| crystal | space group | functional | remark | SrMg<sub>4</sub>O<sub>5</sub>–SrZn<sub>4</sub>O<sub>5</sub> mixing energy (C2/m endmembers as reference) [meV/atom] |
|---|---|---|---|---|
| SrMgZn<sub>3</sub>O<sub>5</sub> | Cm | HSE06 | doubtful: it includes the strain energy of another functional's geometry | -11.14 |
| SrMg<sub>2</sub>Zn<sub>2</sub>O<sub>5</sub> | C2/m | LDA | doubtful: it includes the strain energy of another functional's geometry | -26.78 |
| SrMg<sub>3</sub>ZnO<sub>5</sub> | Cm | LDA | doubtful: it includes the strain energy of another functional's geometry | -14.36 |